TiMoRu2 (P4/mmm), +1% uniaxial strain along [001] by DFT (PBE) (remark: doubtful) => E_strained − E_unstrained 0.845 meV/atom
rhombohedral Zn2SnGeO6 (R3), +2.25% isotropic strain within the (0001) plane by DFT (PBE) => E_strained − E_unstrained 11.79 meV/atom, mean in-plane normal stress in the tension-positive convention 7.600 GPa
monoclinic Ru2Pt (C2/m), [001]–[010] shear strain: +2.25% by MACE-MPA-0 (machine-learned potential) => E_strained − E_unstrained 3.721 meV/atom, shearing stress 3.684 GPa
orthorhombic NiAuSn8 (C222), -1.5% uniaxial strain parallel to [010] by DFT (PBEsol) (remark: doubtful) => E_strained − E_unstrained 1.580 meV/atom
C14 Laves phase TiFe2 (P63/mmc), -1.5% isotropic strain within the (0001) plane by SevenNet-l3i5 (machine-learned potential) => E_strained − E_unstrained 0.741 meV/atom, mean in-plane normal stress in the tension-positive convention -0.826 GPa
trigonal WMoN2 (P-3m1), [0001]–[11-20] shear strain: +3.6% by PET-OMat-S (machine-learned potential) => E_strained − E_unstrained 11.70 meV/atom, shearing stress 10.09 GPa
Hf2S2SeTe, sheet, +1.2% biaxial strain in its plane by DFT (PBEsol) => E_strained − E_unstrained 2.599 meV/atom, mean in-plane stress (σ_xx + σ_yy)/2 (negative in compression) 0.918 N/m, density of states within about 0.2 eV of the Fermi energy 0.077 states/eV per atom
monoclinic WAl4 (Cm), +0.5% isotropic strain within the (010) plane by DFT (PBE) => E_strained − E_unstrained 0.616 meV/atom, mean in-plane normal stress in the tension-positive convention 1.261 GPa
cubic BN, +1.5% isotropic strain within the (111) plane by GFN1-xTB (tight binding) => E_strained − E_unstrained 8.354 meV/atom, mean in-plane normal stress in the tension-positive convention 14.67 GPa
MnP-type PtSi, uniaxially strained by +1.5% along [100], zero transverse strain by MACE-MPA-0 (machine-learned potential) => E_strained − E_unstrained 2.831 meV/atom, σ_uniaxial (tensile > 0) 3.867 GPa
Mg2SnSiN4 (I-4), -1% biaxial strain in the (001) plane by SevenNet-l3i5 (machine-learned potential) => E_strained − E_unstrained 1.289 meV/atom, mean in-plane normal stress in the tension-positive convention -1.673 GPa
cubic Mo6PtAl (Pm-3), uniaxially strained by +2% along [001], zero transverse strain by SevenNet-0 (machine-learned potential) => E_strained − E_unstrained 8.199 meV/atom, σ_uniaxial (tensile > 0) 8.222 GPa
SnSb2Te4 (R-3m), +1.6% biaxial strain in the (0001) plane by rev-vdW-DF2 => E_strained − E_unstrained 3.231 meV/atom, mean in-plane normal stress in the tension-positive convention 0.980 GPa
tetragonal Sr2ZrSnO6 (I4/m), +1.5% equibiaxial strain in (100), other strain components zero by MACE-MPA-0 (machine-learned potential) => E_strained − E_unstrained 6.761 meV/atom, mean in-plane normal stress in the tension-positive convention 4.947 GPa
TaMoN2 (Imm2), +1.2% uniaxial strain along [010] by PET-OMAD-S (machine-learned potential) => E_strained − E_unstrained 2.522 meV/atom, σ_uniaxial (tensile > 0) 6.667 GPa
cubic perovskite TlMnF3, +2.25% uniaxial strain parallel to [001] by PET-OMat-S (machine-learned potential) => E_strained − E_unstrained 1.816 meV/atom, σ_uniaxial (tensile > 0) 1.558 GPa